{"compound": "AgSbS (100) surface", "space_group": "Pnma", "method": "DFT (r2SCAN)", "surface energy γ [J m⁻²]": 0.28}
{"compound": "Ca3SnTe4", "space_group": "P4/mmm", "method": "DD-r2SCANH with spin-orbit coupling", "calculated band-gap energy [eV]": 0.95}